r²SCAN predicts that a freestanding 1.26-nm-thick (001)-oriented thin film of IrSi (iridium silicide) in No. 62 (16-atomic-layer slab, Si-terminated on both sides, unrelaxed spacing of 0.89 Å to the subsurface Ir layer) has a density of states at the Fermi level of 0.412 states/(eV atom). RPBE on rescaled r2SCAN geometries gives a freestanding 1.8-nm-thick (10-10)-oriented thin film of Ni-Al compound Ni2Al3 in No. 164 (16 atomic layers, symmetric Al termination) a density of states at the Fermi level of 0.278 states/(eV atom). r²SCAN predicts that a freestanding 0.33-nm-thick (101)-oriented thin film of Pt2Si (platinum silicide) in No. 139 (3-atomic-layer slab, Pt-terminated on both sides, unrelaxed spacing of 0.82 Å to the subsurface Si layer) has a density of states at the Fermi level of 0.399 states/(eV atom). PBEsol predicts that a random distribution of Cu on the W sublattice of WC (tungsten carbide) in No. 187 (defect-to-lattice-site ratio 11.8:100, corresponding to 24% of the tungsten positions) has a density of states at the Fermi level of 0.32 states/(eV atom). PBEsol on rescaled r2SCAN geometries predicts that an isolated [100] nanowire with a diameter of 2.33 nm, made of Ni-Al compound NiAl in No. 221 (104 atoms/cell, cell formula Al52Ni52) has a density of states at the Fermi level of 0.468 states/(eV atom). r²SCAN gives an isolated [110] nanowire with a diameter of 1.62 nm, made of TaAs (tantalum arsenide) in No. 109 (58 atoms/cell, cell formula Ta29As29) (remark: partly reconstructed from the ideal cut; a lower structure may have been missed) a density of states at the Fermi level of 0.423 states/(eV atom). r2SCAN on PBEsol geometries predicts that amorphous Mo45Si30O25 (melt-quenched) (remark: its elements have begun to separate, so it may depend on the cell's size; a learned potential made the glass) has a density of states at the Fermi level of 0.42 states/(eV atom). PBEsol gives a random distribution of Hf on the Rh sublattice of Rh in No. 225 (N_defects/N_sites = 12.0/100) a density of states at the Fermi level of 1.1 states/(eV atom). r²SCAN gives a free-standing 0.62 nm thick (110) film of CoSi in P213 (12 atomic layers, both faces Si-terminated and cut 0.58 Å above the next Co/Si layer, with 3.7 H atoms/nm² adsorbed in an ordered layer on the top face) (remark: magnetic here, unlike the bulk, perhaps spuriously; functionals differ widely on its moments) a N(EF) per atom of the conductor of 0.140 states/(eV atom). r2SCAN on PBEsol geometries gives amorphous Ti48C12N40 (melt-quenched) (remark: some light atoms bonded to each other; a learned potential made the glass) a density of states at the Fermi level of 0.37 states/(eV atom). r2SCAN on PBEsol geometries predicts that amorphous Ti60Si15O25 (melt-quenched) (remark: a learned potential made the glass) has a density of states at the Fermi level of 0.63 states/(eV atom). RPBE on rescaled r2SCAN geometries gives an isolated [100] nanowire with a diameter of 2.53 nm, made of Al-Sc compound Al3Sc in No. 221 (120 atoms/cell, cell formula Al90Sc30) a density of states at the Fermi level of 0.364 states/(eV atom). PBEsol gives a random distribution of Pd on the Ti sublattice of TiSi2 (titanium silicide) in No. 70 (defect-to-lattice-site ratio 2.9:100, corresponding to 9% of the titanium positions) a density of states at the Fermi level of 0.35 states/(eV atom). PBEsol on rescaled r2SCAN geometries predicts that a freestanding 0.84-nm-thick (100)-oriented thin film of PdSi (palladium silicide) in No. 62 (12-atomic-layer slab, Si-terminated on both sides, unrelaxed spacing of 0.97 Å to the subsurface Pd layer) has a density of states at the Fermi level of 0.286 states/(eV atom). PBEsol + non-self-consistent spin-orbit coupling on rescaled r2SCAN geometries gives a free-standing 0.59 nm diameter [100] nanowire of Nb3Al in Pm-3n (8 atoms per repeat, as Al2Nb6) (remark: functionals differ widely on its moments; run without spin, though it may be magnetic) a density of states at the Fermi level of 1.39 states/(eV atom). r2SCAN on PBEsol geometries predicts that a random distribution of Ir on the Al sublattice of Al in No. 225 (N_defects/N_sites = 2.9/100) has a density of states at the Fermi level of 0.35 states/(eV atom). r²SCAN predicts that an isolated [110] nanowire with a diameter of 0.96 nm, made of RuSi (ruthenium silicide) in No. 221 (24 atoms/cell, cell formula Ru12Si12) has a density of states at the Fermi level of 0.326 states/(eV atom). PBEsol on rescaled r2SCAN geometries predicts that a freestanding 1.24-nm-thick (111)-oriented thin film of Cu in No. 225 (slab of 6 atomic layers, ordered Cl adlayer (9 atoms/nm²) on the top surface) has a N(EF) per atom of the conductor of 0.341 states/(eV atom). PBEsol on rescaled r2SCAN geometries predicts that a freestanding 5.08-nm-thick (110)-oriented thin film of Ir-Al compound IrAl in No. 221 (24-atomic-layer-thick film) has a density of states at the Fermi level of 0.209 states/(eV atom). r2SCAN on PBEsol geometries predicts that non-crystalline Ti72Al18C10 (from a melt-quench simulation) (remark: a learned potential made the glass) has a density of states at the Fermi level of 0.96 states/(eV atom). PBEsol on rescaled r2SCAN geometries gives a freestanding 1.26-nm-thick (101)-oriented thin film of Ru-Al compound Ru2Al3 in No. 139 (21 atomic layers, symmetric Al termination, as-cut d12 = 0.58 Å to the subsurface Al layer) a density of states at the Fermi level of 0.332 states/(eV atom). PBEsol + non-self-consistent spin-orbit coupling on rescaled r2SCAN geometries gives a freestanding 2.99-nm-thick (111)-oriented thin film of HfN (hafnium nitride) in No. 225 (23 atomic layers, symmetric Hf termination) (remark: a slightly lower magnetic state may exist) a density of states at the Fermi level of 0.424 states/(eV atom). r2SCAN on PBEsol geometries gives non-crystalline Co50Ti50 (liquid-quenched, initial magnetic moments all aligned) (remark: this functional tends to overestimate metals' moments; a learned potential made the glass) a density of states at the Fermi level of 0.80 states/(eV atom). RPBE on rescaled r2SCAN geometries gives a freestanding 0.72-nm-thick (0001)-oriented thin film of TaN (tantalum nitride) in No. 187 (5 atomic layers thick, Ta-terminated top and bottom, top side covered with 6.7 ordered F adatoms per nm²) (remark: functionals differ widely on its moments) a N(EF) per atom of the conductor of 0.353 states/(eV atom).